| compound | space group | system | functional | remark | formation energy [eV per atom] |
|---|---|---|---|---|---|
| tetragonal Zr5Mn4Ru | P4/mmm | - | GGA-PBEsol | - | -0.18 |
| cubic Sr2AgSb | Fm-3m | - | r²SCAN | - | -0.81 |
| tetragonal NbTi4N5 | I4/mmm | - | TM | doubtful: it includes the strain energy of another functional's geometry | -1.69 |
| rhombohedral PtCo2Ge4 | R-3m | - | GGA-PBEsol | - | -0.30 |
| monoclinic CsCdSbP2 | C2/m | - | r²SCAN | - | -0.26 |
| trigonal Nb2CoNi2Si4 | P3m1 | - | r²SCAN | - | -0.20 |
| cubic PtZn7 | Fm-3m | - | SevenNet-l3i5 (machine-learned potential) | - | -0.18 |
| tetragonal ThFe2Si2 | I4/mmm | - | GGA-PBEsol | - | -0.78 |
| rhombohedral SrCaIr3Rh | R-3m | R-3m site ordering, fraction of unlike pairs = 25% | r²SCAN | - | -0.42 |
| VCo2Al | P4/mmm | - | MACE-MPA-0 (machine-learned potential) | - | -0.36 |
| tetragonal ordered Ta0.5Nb0.5W0.5Mo0.5 | P4_222 | - | DFT-LDA | doubtful: it includes the strain energy of another functional's geometry | -0.11 |
| orthorhombic V2WSi6 | C222 | - | GGA-PBEsol | - | -0.54 |
| tetragonal Ba2CoCuN | P4/mmm | - | r2SCAN+rVV10 | - | -0.26 |
| hexagonal ScAuSn | P-62m | - | r²SCAN | - | -0.67 |
| BaSrCa2Zn4Ge4 | C2/m | - | r²SCAN | - | -0.61 |
| tetragonal Zr2Ti2BiSb | I4mm | - | r2SCAN-L | - | -0.46 |